{"formula": "In7AlP2As6", "sg": "Pm", "xc": "r2SCAN+D4", "calculated E_g^dir [eV]": 0.326}
{"formula": "rock-salt zinc(II) oxide", "sg": "Fm-3m", "xc": "LDA", "remark": "doubtful: it includes the strain energy of another functional's geometry", "ΔE relative to P42/mnm [meV atom⁻¹]": 70.26}